DFT results

crystal  symmetry  case  functional  density of states within about 0.4 eV of the Fermi level [states/eV per atom]
Hf2TaCo9  R-3m, rhombohedral  +2.25% equibiaxial strain in (0001)  rMS-RPBEl  1.406
Ta2Co3NiSi6  R3m, rhombohedral  under 12 GPa pressure  LAK  0.306